Computed values

We ran DFT-PBEsol on tetragonal BaO2(001) (slab thickness = 10.3 Å) and found that its valence band maximum below the vacuum level is 4.41 eV.
We ran DFT-PBE on ZnSiS3(010) (Cc, No. 9) (slab thickness = 5.6 Å) (remark: doubtful: it includes the strain energy of another functional's geometry) and found that its E_surf is 0.40 J/m^2.
When a free-standing 2D crystal of InS (P63/mmc, No. 194) (number of layers: 1) is calculated with DFT (LDA), the valence band maximum below the vacuum level is 6.57 eV.
When a neutral vacancy on the S sublattice (site 1 of 3) in NbSnS3Se (P3m1, No. 156) (24-atom cell, μi = μi(pure element)) is calculated with optB88-vdW (remark: doubtful: it includes the strain energy of another functional's geometry), the defect formation energy is 1.34 eV.
When a substitutional Mg impurity at the In site (site 2 of 2) in ordered In0.6Al0.4As (Cm, No. 8) (site fraction 1/9) is calculated with DFT-r2SCAN, the cell length a is 7.214 Å, the b-axis length is 21.04 Å, the lattice parameter c is 4.164 Å, the average distance from the dopant site to its 4 nearest neighbors is 2.574 Å and the relative change in volume per atom is -0.531 %.
We ran MACE-MPA-0 (machine-learned potential) on a neutral O vacancy (site 1 of 5) in K2TaNbO6 (Pm) (30-atom cell, from the pure elements) and found that its defect formation energy is 5.19 eV.
We ran PW91 on the (110) surface of SrMgScCd (P4mm) (10.4 Å film) and found that its density of states N(E) averaged over approximately EF ± 0.2 eV is 0.921 states/eV per atom.
We ran MACE-MPA-0 (machine-learned potential) on MgCd2ZnSO3 (Pm) and found that its B0 is 50 GPa.
When Ta3Ga2(100) (P4/mbm, No. 127) (slab thickness = 6.9 Å) is calculated with DFT-PBE (remark: doubtful: it includes the strain energy of another functional's geometry), the E_surf is 2.59 J/m^2.
We ran DFT-PBEsol on WCuAl4(110) (Cmme, No. 67) (slab thickness = 9.0 Å) and found that its density of states N(E) averaged over approximately EF ± 0.2 eV is 0.500 states/eV per atom.
When a thin (001)-oriented layer of TiAu2 (slab thickness of about 13 Å) is calculated with LDA (VWN), the density of states N(E) averaged over approximately EF ± 0.2 eV is 1.109 states/eV per atom and the max. atomic spin moment ms is 0.001 μB.
We ran DFT-PBE on CuInTe2(010) (C2/m, No. 12) (slab thickness = 6.2 Å) and found that its computed electronic band gap is 0.00 eV. In the lab, bulk CuInTe2 (chalcopyrite, I-42d) shows a band gap of 0.95 eV (298 K).